NiCu₃(001) surface (#59) (slab thickness = 17.2 Å) was studied in r²SCAN+rVV10, where its work function equals 4.86 eV.
The (10-10) surface of PtAgBi2 (P-3m1) (11.5 Å film) was studied in v2-sregTM, where its work function equals 4.11 eV.